Simulation summary

Formula	System	Method	Remark	Result
hydroxylated monoclinic ZrO2(001), with 7.5 bridging OH per nm²	Hf atom (in C8H26HfN4; bonded to 4 N, and to 2 O of the surface) of reacted Hf(NMe2)4 (turned into C8H26HfN4 (with H2 from the slab, on O)), coverage 0.93 per nm²	PBEsol ΔSCF on r2SCAN+rVV10 geometries	not checked against measurements; other products may be lower; less sure for a transition metal in a compound	core-level Hf 4f7/2 binding-energy shift (relative to Hf bonded to 4 N in gaseous Hf(NMe2)4) 0.56 eV
aminated monoclinic HfO2(001), with 3.8 bridging NH2 and 3.8 bridging OH per nm²	surface Hf atom (bonded to 5 O and N, and to O of the adsorbate; 1.2 Å below the adsorbate-free surface's top heavy atom) beside adsorbed atomic O, coverage 0.95 per nm²	r2SCAN ΔSCF on r2SCAN+rVV10 geometries	its lab check passed, but had no case like this; the surface is metastable, as it has a lower form; at best metastable, as a reacted form is lower; a bond of the surface opens; less sure for a transition metal in a compound	core-level Hf 4f7/2 binding-energy shift (relative to the substrate's own line) -0.34 eV; initial-state part of the Hf 4f7/2 shift (relative to the substrate's own line) -0.56 eV; final-state (screening) part of the Hf 4f7/2 shift (relative to the substrate's own line) 0.22 eV
bare Pnma-NiSi(010) (shortest cell edge along b)	Hf atom (bonded to 4 N, and to Si and Ni of the surface) of intact adsorbed Hf(NMe2)4, coverage 0.44 per nm²	PBEsol ΔSCF on r2SCAN+rVV10 geometries	not checked against measurements; the thin slab distorts; the surface is metastable, as it has a lower form; partly dissociated, with a bond stretched by over 18%; less sure for a transition metal in a compound	core-level Hf 4f7/2 binding-energy shift (relative to Hf bonded to 4 N in gaseous Hf(NMe2)4, after adding the adsorbate-free surface's work function) 0.42 eV
hydroxylated α-Al2O3(0001) surface with 15.3 bridging OH groups per nm²	Hf atom (in a molecule with no bond to the surface; bonded to 4 O) of intact adsorbed Hf(OtBu)4, coverage 0.73 per nm²	r2SCAN ΔSCF on r2SCAN+rVV10 geometries	not checked against measurements; less sure for a transition metal in a compound	core-level Hf 4f7/2 binding-energy shift (relative to Hf bonded to 4 O in gaseous Hf(OtBu)4) -0.50 eV; initial-state part of the Hf 4f7/2 shift (relative to Hf bonded to 4 O in gaseous Hf(OtBu)4) 0.07 eV; final-state (screening) part of the Hf 4f7/2 shift (relative to Hf bonded to 4 O in gaseous Hf(OtBu)4) -0.57 eV
OSiMe3- and OH-terminated amorphous SiO2 (2.1 and 2.1 per nm², respectively)	Hf atom (bonded to 4 Br, and to 2 O of the surface) of intact adsorbed HfBr4, coverage 0.69 per nm²	PBEsol ΔSCF on r2SCAN+rVV10 geometries	not checked against measurements; one small patch, and a learned potential made the glass; the surface is metastable, as it has a lower form; less sure for a transition metal in a compound	core-level Hf 4f7/2 binding-energy shift (relative to Hf bonded to 4 Br in gaseous HfBr4) -1.97 eV